With r2SCAN, we obtain for PtNiPr$_2$O$_6$ (P2$_1$/c) a mean atomic volume of 12 Å^3/atom. With PBE, we obtain for Co2MoCl7 (Cmcm) a ρ of 2.81 g/cc, an energy above the lowest-energy combination of other phases of 21 meV/atom and a cohesive energy E$_c$ of 3.37 eV atom⁻¹. With HSE06, we obtain for ReVCl$_6$ (P-31m) a calculated smallest direct band-gap energy E$_g$,dir of 1.34 eV and a ρ of 2.97 g/cc. Calculations on B6As (R-3m) with r2SCAN yield a ρ of 3.59 g/cc, an energy above the lowest-energy combination of other phases of -180 meV/atom and a cohesive energy E$_c$ of 5.93 eV atom⁻¹. As measured, it has a density of 3.583 g/cm³ (boron carbide type, rhombohedral, 300 K, X-ray).